Calculations on Mg3Y3AgSi2 (space group P-62m) with HSEsol yield a density of states within about 0.2 eV of the Fermi level of 0.244 states/eV per atom.